DFT results

Formula, System, Method, Remark, "Ea,diff [eV]"
single S atom inserted into amorphous W2N, "in one cell, at the highest saddle of the easiest endless path, with nearby atoms W 2.29, W 2.35, W 2.38, W 2.40, W 2.40, N 2.48, N 2.59 Å away, without zero-point energy", DFT (r2SCAN), "not checked against measurements; a site's energy may be too low, if the glass itself settled; the glass itself settled at a saddle, which makes this unsure; a cell of the glass isn't fully settled; the settled glass's own saddles weren't calculated, which makes the barrier unsure; a most stable site has a host atom moved to another place, and a lower one may have been missed; for H in metallic glasses such barriers are mostly above the measured ones; a learned potential made the glass", 4.25
single B atom inserted into amorphous Ta2N, "in one cell, at the highest saddle of the easiest endless path, with nearby atoms N 1.55, Ta 2.19, Ta 2.20, Ta 2.31, Ta 2.33, Ta 2.34, Ta 2.77 Å away, without zero-point energy", DFT (r2SCAN), "not checked against measurements; a most stable site has a host atom moved to another place, and a lower one may have been missed; an unconverged hop may be higher; for H in metallic glasses such barriers are mostly above the measured ones; a learned potential made the glass", 2.95